Calculated properties

interfacial boron interstitial in coincidence-matched tetragonal WSi2(110)/3C-SiC(111) with the SiC slab terminated by Si, 0.71 nm² of interface per solute atom, surface cell ratio 4:9, relative rotation 0.2°, residual SiC strain -1.7% / -2.5% / r2SCAN meta-GGA (remark: not checked against measurements; an idealized interface, with no sites tried inside the SiC) / free-surface segregation energy from an interstitial site in bulk WSi2 (negative if bound), solute on the WSi2 fracture surface -2.42 eV